Computed values

Within TASK, oxygen interstitial close to the amorphous HfO2/amorphous InGaZn4O7 interface (at a depth of 4.3 Å in amorphous HfO2 from interface 1, bonded to 2 Hf + 1 O for q = +2 and to 3 Hf for q = -2) (remark: one site in one model; the glass itself may hold the carrier; not converged with the cell's size; the same calculation in HSE06 missed its lab check) is found to have a defect level (+1/0) above E_V of a-InGaZn4O7 of 0.36 eV.
an O vacancy near the interface of amorphous Al2O3 on amorphous InGaZn4O7 (4.1 Å into the amorphous Al2O3 from interface 1, at a site bonded to 3 Al) was studied in DFT (r2SCAN) (remark: one site in one model; one charge is only metastable; the defect moves or rebonds away from this site; not converged with the cell's size; a lower structure may be missing; the same calculation in HSE06 missed its lab check), where its defect level (+2/+1) above E_V of a-InGaZn4O7 equals 3.81 eV and its defect level (+2/0) above E_V of a-InGaZn4O7 equals 2.97 eV.